With r2SCAN+rVV10 and r2SCAN, we obtain for AgC₂N₂H₄S (space group P1̄) a hole effective mass including the polaron correction of 5.4 mₑ.
Calculations on SnMgBa₂S₅ (space group Cmc2₁) with r2SCAN+rVV10 and r2SCAN yield a hole effective mass including the polaron correction of 4.8 mₑ.
Calculations on TbSF (space group P4/nmm) with DFT (r2SCAN) yield a hole effective mass including the polaron correction of 0.99 mₑ.
With DFT (r2SCAN), we obtain for Cd₂GeSiP₄ (space group I4̄) a hole effective mass including the polaron correction of 0.39 mₑ.
Calculations on Si₂Se₃S (space group Cm) with r2SCAN+rVV10 and r2SCAN yield a hole effective mass including the polaron correction of 1.9 mₑ.
With DFT (r2SCAN), we obtain for Ca2OTe (space group P4/nmm) a hole effective mass including the polaron correction of 1.9 mₑ.
With r2SCAN+rVV10 and r2SCAN, we obtain for Cd₄TeSe₂S (space group I4̄2m) a hole effective mass including the polaron correction of 0.64 mₑ.
Calculations on AlCd₂AgSe₄ (space group I4̄2m) with r2SCAN+rVV10 and r2SCAN yield a hole effective mass including the polaron correction of 1.1 mₑ.
Calculations on AlCa₆N₅ (space group P6₃/mcm) with DFT (r2SCAN) yield a hole effective mass including the polaron correction of 4.4 mₑ.
Calculations on VCu₃Se₂S₂ (space group Cmm2) with DFT (r2SCAN) yield a hole effective mass including the polaron correction of 0.79 mₑ.
With r2SCAN+rVV10 and r2SCAN, we obtain for CdGa4Sb4Se (space group R3m) a hole effective mass including the polaron correction of 0.35 mₑ.
Calculations on Ca5SeS4 (space group C2/m) with DFT (r2SCAN) yield a hole effective mass including the polaron correction of 1.1 mₑ.
With DFT (r2SCAN), we obtain for ZnTa₂O₆ (zinc tantalate) (space group P321) a hole effective mass including the polaron correction of 6.0 mₑ.
Calculations on M-neodymium tantalate with DFT (r2SCAN) yield a hole effective mass including the polaron correction of 7.1 mₑ.
Calculations on ZnGaAlSe4 (space group I-4) with DFT (r2SCAN) yield a hole effective mass including the polaron correction of 1.0 mₑ.
Calculations on PdSiS₃ (space group C2/m) with r2SCAN+rVV10 and r2SCAN yield a hole effective mass including the polaron correction of 2.2 mₑ.
With DFT (r2SCAN), we obtain for chalcopyrite AlGaP₂ a hole effective mass including the polaron correction of 0.54 mₑ.
With DFT (r2SCAN), we obtain for VCa₂N₃ (space group C2/c) a hole effective mass including the polaron correction of 2.1 mₑ.
Calculations on monoclinic copper germanium sulfide with DFT (r2SCAN) yield a hole effective mass including the polaron correction of 0.59 mₑ.
Calculations on Zn₃TeS₂ (space group Cc) with DFT (r2SCAN) yield a hole effective mass including the polaron correction of 0.69 mₑ.
Calculations on ZnMgSi₂P₄ (space group I4̄) with DFT (r2SCAN) yield a hole effective mass including the polaron correction of 0.54 mₑ.
With DFT (r2SCAN), we obtain for Zn₃Se₂S (space group Cc) a hole effective mass including the polaron correction of 0.80 mₑ.
With r2SCAN+rVV10 and r2SCAN, we obtain for Cd₃HgS₄ (space group Pmn2₁) a hole effective mass including the polaron correction of 1.4 mₑ.
With DFT (r2SCAN), we obtain for A-type yttrium oxide (space group P3̄m1) a hole effective mass including the polaron correction of 2.4 mₑ.
Calculations on DyLiSe₂ (space group R3̄m) with DFT (r2SCAN) yield a hole effective mass including the polaron correction of 1.4 mₑ.
With DFT (r2SCAN), we obtain for Cu₂CaO₄ (space group I4₁/a) a hole effective mass including the polaron correction of 9.0 mₑ.
Calculations on ZnTeO₃ (zinc tellurite) (space group Pbca) with DFT (r2SCAN) yield a hole effective mass including the polaron correction of 9.7 mₑ.
With DFT (r2SCAN), we obtain for orthorhombic zirconium(IV) nitride a hole effective mass including the polaron correction of 1.1 mₑ.
With DFT (r2SCAN), we obtain for Zn₅Se₄S (space group P3m1) a hole effective mass including the polaron correction of 1.5 mₑ.
With DFT (r2SCAN), we obtain for Zn₃MgSe₄ (space group I4̄2m) a hole effective mass including the polaron correction of 0.96 mₑ.
With r2SCAN+rVV10 and r2SCAN, we obtain for K2P2S6 (space group Immm) a hole effective mass including the polaron correction of 2.7 mₑ.
With r2SCAN+rVV10 and r2SCAN, we obtain for Al₄InSb₅ (space group Imm2) a hole effective mass including the polaron correction of 0.30 mₑ.